First-principles data

Crystal  Method  Remark  Result
Al0.75Ga0.25Sb/InAs0.5625Sb0.4375 on GaSb(001)  HSE06 + SOC  a layer has next to no gap  Ec(InAs0.5625Sb0.4375) - Ec(Al0.75Ga0.25Sb) -1.171 eV; Ev(Al0.75Ga0.25Sb) - Ev(InAs0.5625Sb0.4375) -0.139 eV; calculated band gap of Al0.75Ga0.25Sb 1.350 eV; calculated band gap of InAs0.5625Sb0.4375 0.039 eV
Y on a GaAs(110) substrate  DFT-r2SCAN  -  areal energy density of the interface -3.47 J/m²
P63/mmc Ti(10-10) on R3c LiTaO3(11-20)  r²SCAN+rVV10  this method failed a lab check: work of separation  work of separation per unit area 3.09 J/m²
cubic Co2MnSi(110) contact on cubic Cu3TaS4(110)  r²SCAN+rVV10 with HSE06 band edges  this method failed a lab check: a barrier's change between two metals on one substrate  n-type Schottky barrier 1.36 eV; p-type Schottky barrier 1.49 eV
cubic CdSe(110) with a cubic ZrC(100) overlayer  r²SCAN+rVV10  -  shortest distance across the interface 2.32 angstrom; interfacial dipole energy -0.96 eV
cubic GaN(110) with a cubic RuSi(110) overlayer  r²SCAN+rVV10  -  work of separation per unit area 2.81 J/m²; shortest distance across the interface 1.74 angstrom; interfacial dipole energy 0.80 eV
cubic Lu2O3(100) with a trigonal CaSb2O6(10-12) overlayer  r²SCAN+rVV10  -  work of separation per unit area 2.20 J/m²; shortest distance across the interface 1.97 angstrom; interfacial dipole energy 1.99 eV
InxGa1−xAs (x = 0.625)/In0.5625Al0.4375As0.625P0.375 heterojunction, pseudomorphic on InP(001)  HSE06 + SOC  -  Ec(In0.5625Al0.4375As0.625P0.375) - Ec(In0.625Ga0.375As) 0.674 eV; Ev(In0.625Ga0.375As) - Ev(In0.5625Al0.4375As0.625P0.375) 0.362 eV; calculated band gap of In0.625Ga0.375As 0.536 eV; calculated band gap of In0.5625Al0.4375As0.625P0.375 1.572 eV
crystalline Ta3Sc/ZrO2, with 4.5 O/nm² at the interface  DFT-r2SCAN  a learned potential made the glass  workfunction of the detached gate metal 3.681 eV; work of separation W_sep without relaxation 3.467 J/m²
ScSe on a β-Ga2O3(001) substrate  r²SCAN with HSE06 band edges  this method failed its lab check  n-type Schottky barrier -0.13 eV; p-type Schottky barrier 4.32 eV
Zn0.625Cd0.375Te/GaSb on GaSb(110)  HSE06 + SOC  this method failed a lab check: barrier for electrons  Ec(GaSb) - Ec(Zn0.625Cd0.375Te) -0.388 eV
Ni3B on a 6H-SiC(000-1) substrate  DFT-r2SCAN  -  areal energy density of the interface 1.38 J/m²
orthorhombic Ag2GeS3(100) with a trigonal PtS2(0001) overlayer  r²SCAN+rVV10  -  work of separation per unit area 0.29 J/m²; shortest distance across the interface 3.20 angstrom; interfacial dipole energy -0.08 eV
ZrTe2/1L-h-BN  r²SCAN+rVV10  -  ideal work of separation (unrelaxed) 0.244 J/m²; interlayer distance 3.593 angstrom; WF of the contact 5.012 eV; vacuum level (VL) shift due to the added sheet -0.171 eV
Ni3Si on a BeTe(110) substrate  r²SCAN with HSE06 band edges  this method failed its lab check  n-type Schottky barrier 1.54 eV; p-type Schottky barrier 0.86 eV
I-42d CuInSe2(101) on I-42d CuAlSe2(101), fit 3  r²SCAN+rVV10  -  work of separation per unit interface area 0.54 J/m²; minimum film–substrate interatomic distance 2.38 angstrom; dipole at the interface -0.30 eV
4H-type SiC(11−20)/Ga(010) interface  r²SCAN+rVV10 with HSE06 band edges  -  n-type Schottky barrier 1.67 eV
monolayer arsenene on Mo(100)  r²SCAN+rVV10  the sheet didn't stay whole  ideal work of separation (unrelaxed) 5.253 J/m²; interlayer distance 1.666 angstrom; WF of the contact 3.913 eV; vacuum level (VL) shift due to the added sheet 0.279 eV
Pm-3m NiAl(111) on C2/c SrAl4O7(100)  r²SCAN+rVV10 with HSE06 band edges  this method failed a lab check: a barrier's change between two metals on one substrate  n-type Schottky barrier 1.37 eV; p-type Schottky barrier 4.22 eV
4H-type SiC(11−20)/Cr(110) interface  r²SCAN+rVV10  this method failed its lab check  interface separation energy 3.93 J/m²; min(W_sep, 2γ_metal) 3.93 J/m²; contact angle θ 75 °
crystalline TiW/HfO2, with 2 O/nm² at the interface  DFT-r2SCAN  a learned potential made the glass; this method failed its lab check  effective work function of the metal on the dielectric 3.820 eV
V3Pd on a Ga2AsP(001) substrate  r²SCAN with HSE06 band edges  this method failed its lab check  n-type Schottky barrier 1.20 eV; p-type Schottky barrier 0.60 eV
IrSi(011)/CoAl(110) interface  r²SCAN+rVV10  this method failed its lab check  interface separation energy 3.41 J/m²; min(W_sep, 2γ_metal) 3.41 J/m²; contact angle θ 74 °
ScCu2Ga on 4H-SiC(000-1)  DFT-r2SCAN  -  areal energy density of the interface 0.97 J/m²